First-principles data

TaNbVWTe8 (Cm)
functional: r²SCAN+rVV10
lattice constant a: 28.67 Å
lattice constant b: 3.651 Å
lattice constant c: 6.304 Å
density: 7.890 g/cm³
mean distance to the nearest neighbour: 2.741 Å
β of the conventional cell: 102.6 °

ScTiSnN (scandium titanium tin nitride) (P-3m1)
functional: r2SCAN
lattice constant a: 3.224 Å
lattice constant c: 13.91 Å
density: 5.980 g/cm³
mean distance to the nearest neighbour: 2.366 Å

Hf2ZrSiO8 (P-42m)
functional: HSE06
lattice constant a: 4.982 Å
lattice constant c: 4.995 Å
density: 8.094 g/cm³
mean distance to the nearest neighbour: 1.890 Å

intermetallic Ti2Ta2CoAl7 (Imm2), under biaxial strain of -0.5% in the (001) plane
functional: PBEsol
lattice constant a: 3.887 Å
lattice constant b: 3.893 Å
lattice constant c: 23.83 Å
density: 6.497 g/cm³
mean distance to the nearest neighbour: 2.686 Å
shortest distance from Co to its first shell of neighbours: 2.580 Å